Calculated properties

compound; symmetry; case; functional; remark; result
Si2ON2; Cmc21; N vacancy; DD-RSH-CAM; further charges may be stable; full width at half maximum of the emission band at 300 K for electron capture at charge +1 0.84 eV
potassium beryllium phosphate; Pna2₁, no. 33; substitutional N impurity at the O site, site 4a at 0.25 0.04 0.23; r2SCAN with HSE06 band edges; -; full width at half maximum of the emission band at 300 K for electron capture at charge 0 0.92 eV